Simulation summary

When CH$_{3}$CH$_{2}$OH* → CH$_{3}$CHOH* + H* on Ru(0001) already carrying 9.8 × 10¹⁴ O adatoms/cm² (A = 1.02 nm²) is calculated with harmonic transition-state theory on r2SCAN+rVV10//rev-vdW-DF2 (remark: the same calculation in rev-vdW-DF2 missed its lab check on clean surfaces' barriers; the barrier may be too high, as the path starts above the reactants' lowest state; any barrier to entering the layer is left out), the log10 of the reactive uptake coefficient at 300 °C, excluding site blocking by the layer is -1.8.

We ran r2SCAN-D4/SMD//B3LYP-D4 on the aqueous cleavage of the Si-N bond of SiCl(OH)2-NHSiH3 (a cluster model of nitride with leftover Cl) by HF2⁻ with NH4⁺ (reactants plus 3 explicit H2O, preformed etchant complex conc. 1 M, associative mechanism) (remark: this method missed its lab check) and found that its Gibbs energy ΔG of the post-reactive complex relative to the reactants at infinite separation (25 °C) is -51.0 kJ mol⁻¹.